When the Zr-Ni-Al compound ZrNi2Al5 [I4/mmm] is calculated with DFT (PBEsol) (remark: not checked against measurements), the electron-phonon coupling strength λ is 0.200, the transport electron-phonon coupling constant λtr along a is 0.233, the c-axis transport electron–phonon coupling constant is 0.191 and the ωln (log-averaged phonon frequency) is 22.8 meV.
We ran DFT (r2SCAN) on η2-CuAl [C2/m] (remark: not checked against measurements) and found that its electron-phonon coupling strength λ is 0.206, its λtr,xx (along a) is 0.197, its λtr along b (yy) is 0.194, its λtr,zz is 0.216 and its ωln (log-averaged phonon frequency) is 22.7 meV.